Calculated properties

the third intermediate of the wet etch of TiO₂ by aqueous HF₂⁻, for cleavage of the Ti-O bond of the cluster TiF₃-OTi(OH)₃ (3 further explicit waters, etchant at 1 mol/L, a path on which the metal first binds the new group; at this point: with the bond whole and a new group other than water on the metal) was studied in ωB97M-V/SMD//B3LYP-D4, where its Ti-O Wiberg bond order (bond to the leaving group) equals 0.47.
the first activated complex formed as HF splits the titanium–oxygen bond of Ti(OH)₃-OTi(OH)₃ (a cluster mimicking TiO₂) in aqueous solution (3 further explicit waters, etchant at 1 mol/L, a path on which the metal first binds the new group; at this point: Ti-F forms and H transfer) was studied in ωB97M-V/SMD//B3LYP-D4, where its Ti-O Wiberg bond order (bond to the leaving group) equals 1.1.
the fifth transition state in the aqueous cleavage of the Ti-O bond of Ti(OH)3-OSi(OH)3 (a cluster model of a silicate of Ti) by H2O2 (keeping its O-O bond) (3 further explicit waters, etchant at 1 mol/L, a path on which the metal first binds the new group; at this point: Ti-O breaks) was studied in ωB97M-V/SMD//B3LYP-D4, where its Ti-O Wiberg bond order (bond to the leaving group) equals 0.13, its intrinsic atomic orbital (IAO) charge on the Ti center equals 1.46 e and its IAO partial charge of the leaving oxygen atom equals -0.89 e.
the first transition state in the aqueous cleavage of the Ti-O bond of Ti(OSiH3)2(OH)-OSiH3 (a cluster model of a silicate of Ti) by HF (3 further explicit waters, etchant at 1 mol/L, a path on which the metal first binds the new group; at this point: Ti-F forms and H transfer) was studied in ωB97M-V/SMD//B3LYP-D4, where its Ti-O Wiberg bond order (bond to the leaving group) equals 0.93, its intrinsic atomic orbital (IAO) charge on the Ti center equals 1.49 e, its IAO partial charge of the leaving oxygen atom equals -0.88 e and its Wiberg bond index of the forming Ti–F bond equals 0.10.
the first intermediate in the cleavage of the Ti–O bond of the TiO₂ cluster model Ti(OH)₃-OTi(OH)₃ by H₂SO₄ in aqueous solution (3 further explicit waters, etchant at 1 mol/L, its parts already together, a path on which the metal first binds the new group; at this point: with the bond whole and a new group other than water on the metal) was studied in ωB97M-V/SMD//B3LYP-D4, where its Ti-O Wiberg bond order (bond to the leaving group) equals 0.68, its intrinsic atomic orbital (IAO) charge on the Ti center equals 1.41 e and its IAO partial charge of the leaving oxygen atom equals -0.69 e.